{"formula": "a-SiOCN containing 11 at.% H (Si40O40N18C10H14 cell)", "case": "reaction Si-O + HCl → Si-Cl + H-O of one molecule with one Si-O bond, one typical scissile bond of 1.66 Å, first coordination shell of the attacked Si: 2 O, 1 N, 1 C, of the leaving O: 2 Si subtending 120°", "xc": "rev-vdW-DF2 on r²SCAN+rVV10 geometries", "remark": "barely checked against measurements; the glass is a bond-switching model; probably about 0.2 eV too low, to judge by coupled cluster on molecules; the highest of 2 saddles", "transition-state energy relative to the gas-phase molecule and pristine glass [eV]": 1.97, "E_act with respect to the molecule's most favorable state next to the bond [eV]": 1.98}
{"formula": "the reaction SiCl4* → SiCl3* + Cl* on Si-terminated TaSi2(10-12) precovered with 6.5 CH3O per nm²", "case": "1.53 nm² cell", "xc": "harmonic transition-state theory on rev-vdW-DF2", "remark": "this method missed its lab check on clean surfaces' barriers; the barrier may be too high, as the path starts above the reactants' lowest state; the surface itself rearranges; the layer rearranges into a higher form than its reference, and a lower one may exist; the barrier may be too low, as DFT didn't follow the whole path; may be too fast, as any rise to the separated fragments isn't counted", "log10 of the rate constant of the forward reaction in s⁻¹ at 200 °C": -0.6, "log10 of the rate constant of the forward reaction in s⁻¹ at 300 °C": 1.9, "log10 of the rate constant of the forward reaction in s⁻¹ at 400 °C": 3.6, "log₁₀ of the reaction probability per gas-surface collision at 300 °C, without blocking by the layer": -11.6}
{"formula": "reaction IrCl(CO)* → IrCl* + CO* on Si-terminated IrSi(011) (axes b < a < c) precovered with 2.5 Cl per nm²", "case": "slab area 1.57 × 10⁻¹⁴ cm² per cell", "xc": "RPBE//rev-vdW-DF2", "reverse reaction barrier with respect to separately adsorbed products [eV]": 0.30, "transition-state destabilisation relative to the clean surface, both energies referenced to the gas (positive = less stable) [eV]": 0.17}
{"formula": "gaseous In(NMe2)3", "case": "name: tris(dimethylamido)indium", "xc": "G0W0@ωB97X-D3(BJ)//ωB97X-D3(BJ)", "remark": "not checked against measurements", "IE of occupied level 2, numbered from the top with degenerate levels merged [eV]": 8.5, "IE of occupied level 3, numbered from the top with degenerate levels merged [eV]": 10.7, "IE of occupied level 4, numbered from the top with degenerate levels merged [eV]": 12.7, "IE of occupied level 5, numbered from the top with degenerate levels merged [eV]": 13.0, "IE of occupied level 6, numbered from the top with degenerate levels merged [eV]": 13.6, "IE of occupied level 7, numbered from the top with degenerate levels merged [eV]": 14.7}
{"formula": "reaction NbH3Cp2* → NbH2Cp2* + H* on Si-terminated NbSi2(10-12) precovered with 4.9 I per nm²", "case": "slab area 2.05 × 10⁻¹⁴ cm² per cell", "xc": "optB88-vdW//rev-vdW-DF2", "remark": "the same calculation in rev-vdW-DF2 missed its lab check on clean surfaces' barriers; the surface itself rearranges", "forward activation barrier from the adsorbed reactant [eV]": 0.70}
{"formula": "In-Ga-O in the amorphous phase (In:Ga at. ratio 1:2)", "case": "O atom (bonded to 1 In and 2 Ga; 3.44 Å from the defect) at interstitial H (charge +1; as a hydroxyl; nearest metals Ga at 2.3 Å, Ga at 2.7 Å, In at 2.7 Å, Ga at 2.8 Å and Ga at 2.9 Å)", "xc": "LAK on r²SCAN geometries", "remark": "such values missed their lab check; a learned potential made the glass; includes a lasting rearrangement of the glass", "C_Q(¹⁷O) [MHz]": 4.69}
{"formula": "interstitial H near the interface of HfO2 on Si(001)", "case": "7.9 Å into the Si from interface 2, the lower (001) face of Si against HfO2, bonded to 2 Si at charge +1, bonded to 1 Si at charge -1, Fermi level at the VBM of Si, against H2 molecules", "xc": "DFT (r2SCAN)", "remark": "one site in one model; its depth differs with its charge; not checked against measurements", "ΔHf (q = -1) [eV]": 2.18}
{"formula": "monoclinic HfO2", "sg": "P21/c, No. 14", "case": "H_i–W_Hf pair, total spin moment of 2 μB in the -1 charge state and 1 μB in the -2 charge state, with a metastable structure in the -2 charge state", "xc": "HISS", "remark": "such values missed their lab check", "Franck-Condon photoionization energy for electron release from charge -2 [eV]": 1.50}
{"formula": "cubic C", "sg": "Fd-3m, No. 227", "case": "C on an interstitial site at the 90° Lomer dislocation, Burgers vector 1/2⟨110⟩, line along ⟨110⟩, glide plane (001), core structure: 5/7 ring, one defect per 10.1 Å of line", "xc": "DFT (r2SCAN)", "remark": "not checked against measurements; the crystal between the cell's cores is strongly sheared", "ε(+1/0) − E_VBM,bulk at the core [eV]": 0.22, "ε(0/-1) − E_VBM,bulk at the core [eV]": 2.46, "ε(-1/-2) − E_VBM,bulk at the core [eV]": 3.28, "Fermi level above the bulk VBM at which the defect in the bulk changes between charge states +1 and 0 [eV]": 0.61, "Fermi level above the bulk VBM at which the defect in the bulk changes between charge states 0 and -1 [eV]": 3.69}
{"formula": "the reaction SiH2Cl2* → SiH2Cl* + Cl* on Si-terminated PtSi(011) (axes b < a < c) precovered with 17.7 Pt per nm²", "case": "1.58 nm² cell", "xc": "rev-vdW-DF2", "remark": "this method missed its lab check on clean surfaces' barriers; the path may rise further; only an estimate, as no saddle converged; further bonds break past the saddle", "Ea,app (from the gas-phase reactant) [eV]": -0.54}
{"formula": "splitting of Si(OH)F2–CH3 (a cluster mimicking low-k organosilica) at the Si–C bond by H3PO4 under aqueous conditions", "case": "plus 3 explicit H2O, etchant conc. 1 M, proceeding associatively", "xc": "r²SCAN-D4/SMD//B3LYP-D4", "remark": "this method missed its lab check", "Gibbs free energy barrier at 25 °C (largest rise from the reactants or any preceding minimum) [kJ mol⁻¹]": 145.2, "common logarithm of the transition-state theory (TST) rate per bond per second in 1 molar etchant at 25 °C": -12.6}
{"formula": "polar o-Hf0.5Zr0.5O2 co-doped on the cation sublattice with La (6.25%) and Ta (6.25%)", "case": "εxx = εyy = 0% referred to the polar phase's (001) plane, this phase's own lowest-energy orientation, one SQS realization, Hf14Zr14La2Ta2O64", "xc": "DFT (PBEsol)", "remark": "not checked against measurements", "total energy difference with respect to the Pca2_1 ferroelectric film [meV per formula unit]": 0.0}